Simulation summary

Q: What does PBEsol give for Al0.67Sc0.33N:Mg,Ti (2.08 and 2.08 cat%, respectively), layered hexagonal structure with the layers fixed flat (zero external stress, random alloy modelled by one Al30Sc16TiMgN48 SQS) (remark: not checked against measurements)?
A: The energy relative to the wurtzite phase is 25.6 meV per formula unit.